crystal; symmetry; theory; remark; result
BaSrMg₄Au₂Ag₂; Amm2, No. 38; DFT (PBEsol); -; computed energy gap 0.00 eV
YLuV₂O₈; I-4m2, No. 119; DFT (PBEsol); doubtful; harmonic average of the effective mass of holes over crystal directions 5.007 m_0